DFT-r2SCAN predicts that interstitial F next to interstitial F in wurtzite GaN (P63mc) (in its lowest form at each charge) (remark: not checked against measurements) has a (−2/−1) CTL above the VBM of 1.61 eV, a pressure coefficient of ε(-1/-2) − E_V of 8 meV/GPa and a pressure dependence of the (-1/-2) level depth below E_C, d(E_C − E_T)/dP of 28 meV/GPa. r2SCAN on HSE06 geometries gives a vacancy of In in InGaZnO4 (P2/m) (Ga and Zn ordered in rows, charge 0, spin 1/2, on the In site with 6 O at a mean 2.19 Å, about C1 symmetry, nucleus: In with 6 O at 2.08 to 2.41 Å, 2.41 Å from the atom with the most spin) (remark: the state is in doubt; the isotropic part lacks core polarization) an isotropic hyperfine coupling constant a_iso for ¹¹⁵In of -28.5 MHz and a b(¹¹⁵In) (A∥ = a + 2b) of -0.93 MHz. HSE06 ΔSCF on r2SCAN+rVV10 geometries predicts that an Al atom (bonded to 3 F, and to O of the surface) of intact adsorbed AlF3 on α-cristobalite SiO2(101) with 4.9 Q³ silanols/nm² (adsorption density 0.61 nm⁻²) (remark: not checked against measurements) has an Al 2p3/2 XPS peak shift in binding energy, referenced to Al with 3 bonded F neighbours in AlF3 vapour of -2.40 eV. optB88-vdW//rev-vdW-DF2 gives the reaction Al(CH3CH(CH2)CH3)2(Cp)* → Al(CH3CH(CH2)CH3)(Cp)* + CH3CH(CH2)CH3* on Al/Ni-terminated NiAl(110) (remark: this method puts whole depositions too far uphill) a reaction energy E_rxn, non-interacting separate adsorbates of -0.14 eV. r2SCAN+rVV10 gives Cu_3 on clean MgO(100) (most stable horizontal arrangement) (remark: the flat form isn't level) a shortest intracluster Cu–Cu distance of 2.28 Å, a shortest adsorbate–O(surface) distance of 1.95 Å, an overall charge state of the cluster from Bader charge analysis of -0.26 e, a m_s of the cluster (Hirshfeld, net) of 0.8 Bohr magnetons and a binding energy of the cluster to the surface, relative to the free cluster in the same frozen geometry (positive if bound) of 2.37 eV. optB88-vdW//r2SCAN+rVV10 predicts that the reaction Hf(OtBu)4 → C16H35HfO4* + H* (by C-H scission; Hf(OtBu)4 = tetrakis(tert-butoxo)hafnium) at a full inhibitor layer of ethanol (bound by EtOH → C2H5O* + ½ H2; 5.7 per nm²) on clean Ru(0001) (simulation cell cross-section 1.57 nm²) (remark: not checked against measurements; the inhibitors move aside, over an unknown barrier) has an E_TS relative to the separated reactants of 0.97 eV, an activation barrier from the adsorbed state of 2.12 eV, a ΔE_TS, inhibited minus uninhibited surface, each at its best site of 2.69 eV and a reaction energy from the separated reactants to the adsorbed products of 0.70 eV. PBEsol ΔSCF on r2SCAN geometries gives nitrogen in an interstitial position (N_i) in beta-gallium sesquioxide (No. 12) (charge +3, atom: O with 1 N at 1.39 Å and 1 Ga at 1.96 Å, 1.4 Å from the defect) (remark: such values missed their lab check; metastable, as the same atoms form a lower defect) an O 1s binding energy shift with respect to the corresponding site in the pristine bulk of 3.48 eV and an O 1s core-level shift with respect to the site-averaged pristine bulk value of 3.26 eV. scalar-relativistic ωB97M-V gives a neutral La atom interacting with a neutral Ta atom in vacuum (ΔE = E_pair − ΣE_atom, lowest electronic state identified) (remark: not checked against measurements) an interatomic potential at 0.9 Å of 484.0 eV and an interatomic potential at 1 Å of 304.0 eV.